First-principles data

We ran DFT (r2SCAN) on 8H-ZnS (+4.5% axial strain along [0001] at fixed cross-section) and found that its lowest ω_opt(Γ) (< 0 if imaginary) is 33.92 cm^-1, its average electronic part of the relative permittivity is 5.447 and its zero-frequency electronic refractive index (directional average) is 2.334. In the lab, unstrained ZnS (cubic, F-43m) shows an electronic permittivity of 5.1 (298 K). In the lab, unstrained ZnS (zincblende, F-43m) shows a refractive index of 2.37 (average index).